DFT results

Compound, Space group, Case, Theory, Result
(110)-oriented intermetallic Fe2CoNi surface, Pmmm, 8.1 Å film, r2SCAN meta-GGA, work function 4.9 eV
MgMnZn2Cl8, -, sheet, HSE06 hybrid DFT, electron affinity 3.1 eV
AsB6P2Sb3, P31m, -, DFT (PBE), bulk modulus 118 GPa
intermetallic Pt3CuAl4, R3, -, DFT-LDA, density of states within about 0.4 eV of the Fermi level 0.215 states/eV per atom